According to r2SCAN, Ca2NiCu3Sn4 [P-4m2] has a N(E_F) with SOC of 0.44 per eV per atom.

At the r2SCAN level, Nb₃VSn₂C₂ [P3m1, trigonal] shows a N(E_F) with SOC of 0.52 per eV per atom.

At the r2SCAN level, HfGaAl [Cmmm] shows a N(E_F) with SOC of 0.27 per eV per atom.

At the r2SCAN+rVV10 level, Li₂Cu₂NpTe₄ [C2/m, monoclinic] shows a N(E_F) with SOC of 0.34 per eV per atom.